Compound, Space group, Case, Method, E_f [eV]
Pt7Ru5, "Cm, #8", "neutral Ru vacancy (V_Ru) (site 1 of 5), 36-atom cell, Pt-rich", MACE-MPA-0 (machine-learned potential), 1.06